| Crystal | System | Functional | Remark | log10 of the defect diffusion coefficient in cm²/s at 100 °C, with the Fermi level at the CBM and trapping at charge -1 | log10 of the defect diffusion coefficient in cm²/s at 200 °C, with the Fermi level at the CBM and trapping at charge -1 | log10 of the defect diffusion coefficient in cm²/s at 300 °C, with the Fermi level at the CBM and trapping at charge -1 | log10 of the defect diffusion coefficient in cm²/s at 400 °C, with the Fermi level at the CBM and trapping at charge -1 |
|---|---|---|---|---|---|---|---|
| H at an interstitial site in low-density amorphous InGaZnO4, ρ = 4.75 g cm⁻³ | 168-atom cell, configuration 2 | r2SCAN + transition-state theory | a learned potential made the glass; the activation energy is too high, to judge by measurements | -21.9 | -17.6 | -14.7 | -12.7 |